Computed values

When Ta2ZrHfN4 (Pmm2) is calculated with vdW-DF3-opt2, the density of states within about 0.2 eV of the Fermi level is 0.307 states/eV per atom.

When Al2VHf3C2 (P3m1) is calculated with r2SCAN+SOC (remark: doubtful: the average over energy may be far from the value at the Fermi level itself, and can even change the other way), the density of states within about 0.2 eV of the Fermi level is 0.419 states/eV per atom.